{"compound": "O-vacancy defect near the interface of an amorphous Al₂O₃ film on amorphous InGaZn₄O₇", "system": "distance from interface 1 into the amorphous Al₂O₃: 0.2 Å", "method": "r2SCAN", "remark": "one site in one model; one charge is only metastable; a nearby site is lower; a lower state of another sort isn't counted; a lower structure may be missing; the same calculation in HSE06 missed its lab check", "Fermi level above the amorphous InGaZn₄O₇ VBM at which charge states +2 and +1 have equal formation energy [eV]": 1.98, "Fermi level above the amorphous InGaZn₄O₇ VBM at which charge states +2 and 0 have equal formation energy [eV]": 1.61}
{"compound": "an O vacancy with added 2 H near the interface of amorphous HfO2 on amorphous InGaZn4O7", "system": "0.2 Å into the amorphous HfO2 from interface 1", "method": "r2SCAN", "remark": "one site in one model; one charge is only metastable; the passivant doesn't stay bonded at the defect; the defect moves or rebonds away from this site; a nearby site is lower; a lower state of another sort isn't counted; includes a wider rearrangement of the stack; the same calculation in HSE06 missed its lab check", "Fermi level above the amorphous InGaZn₄O₇ VBM at which charge states +4 and +2 have equal formation energy [eV]": 2.34}